When ordered BaMg₀.₅Zn₁.₅Au₂ (space group P4̄m2) is calculated with DFT-r2SCAN, the unit-cell edge length a is 4.683 Å and the cell parameter along the c axis is 10.62 Å.
When titanium cobalt germanide (TiCoGe) (space group P31m) is calculated with DFT-PBEsol, the unit-cell edge length a is 6.080 Å and the cell parameter along the c axis is 3.726 Å.
We ran r2SCAN+D3(BJ) on InAlSe3 (space group Cmc21) and found that its unit-cell edge length a is 3.925 Å, its b-axis lattice constant is 20.28 Å, its cell parameter along the c axis is 6.432 Å, its D_calc is 4.913 g cm⁻³, its mean nearest-neighbor separation is 2.444 Å and its average distance from In to its 6 nearest neighbors is 2.755 Å.
When Li at the Al position in cobalt aluminum silicide (Co₂AlSi₂) (space group P3̄m1) (16.7% Li substitution) is calculated with DFT-r2SCAN, the unit-cell edge length a is 3.884 Å, the cell parameter along the c axis is 4.583 Å, the ⟨d⟩ from the doped site to its 6 NNs is 2.361 Å and the relative change in volume per atom is -0.502 %.
We ran HSE06+D3 on BiSeBr (space group P3m1) and found that its unit-cell edge length a is 4.136 Å, its cell parameter along the c axis is 6.541 Å, its D_calc is 6.302 g cm⁻³, its mean nearest-neighbor separation is 2.906 Å and its average interlayer spacing is 6.541 Å. As measured, BiSeBr (Pnma) has a density of 6.94 g/cm³ (298 K, X-ray).
When Tl at the Al position (site 2 of 3) in La-Pt-Cu-Al compound La₂PtCu₃Al₄ (space group P4̄m2) (sublattice concentration 1/16) is calculated with DFT-r2SCAN, the unit-cell edge length a is 4.307 Å, the cell parameter along the c axis is 10.31 Å, the ⟨d⟩ from the doped site to its 4 NNs is 2.655 Å and the relative change in volume per atom is 1.141 %.
When Pb substituting for Ti in Ti2VO5 (space group C2/c) (1 in 8) is calculated with DFT-r2SCAN, the unit-cell edge length a is 10.25 Å, the b-axis lattice constant is 5.104 Å, the cell parameter along the c axis is 7.099 Å, the ⟨d⟩ from the doped site to its 6 NNs is 2.425 Å and the relative change in volume per atom is 3.761 %.
When Ag at the Al position in gahnite (Al₂ZnO₄) (sublattice concentration 1/8) is calculated with DFT-HSE06, the unit-cell edge length a is 8.174 Å, the ⟨d⟩ from the doped site to its 6 NNs is 2.119 Å and the relative change in volume per atom is 3.484 %.
We ran DFT-PBEsol on the Pd-Ni compound PdNi₂ (space group Immm) and found that its unit-cell edge length a is 2.609 Å, its b-axis lattice constant is 3.518 Å and its cell parameter along the c axis is 7.776 Å.
When F at the O position (site 2 of 4) in JBW zeolite SiO₂ (sublattice concentration 1/24) is calculated with DFT-HSE06 (remark: doubtful: the cell's symmetry or starting geometry may have kept it from a lower structure), the unit-cell edge length a is 5.254 Å, the b-axis lattice constant is 7.498 Å, the cell parameter along the c axis is 7.959 Å, the ⟨d⟩ from the doped site to its 2 NNs is 1.854 Å and the relative change in volume per atom is -1.298 %.
We ran DFT-r2SCAN on Zn at the Au position in Au-Ag-In-Sn compound Au₂AgIn₂Sn (space group P4̄m2) (sublattice concentration 1/8) and found that its unit-cell edge length a is 4.645 Å, its cell parameter along the c axis is 6.397 Å, its ⟨d⟩ from the doped site to its 8 NNs is 2.777 Å and its relative change in volume per atom is -0.679 %.
When Cd at the Li position in lithium magnesium nitride (LiMgN) (space group F4̄3m) (sublattice concentration 1/16) is calculated with DFT-r2SCAN, the unit-cell edge length a is 5.021 Å, the ⟨d⟩ from the doped site to its 4 NNs is 2.309 Å and the relative change in volume per atom is 3.822 %.